Calculated properties

Crystal  Symmetry  Functional  Remark  Result
Cs₂Hf₉N₁₂  P2₁/c  r2SCAN+rVV10  -  cell volume per atom 15 A^3/atom
Cs2NaCrF6  Fm-3m  r2SCAN+U  the magnetic order is undecided  maximum local magnetic moment 2.43 Bohr magnetons; Js 0.21 T; energy of the lowest non-ferromagnetic order relative to the ferromagnetic state 0.0 meV per magnetic atom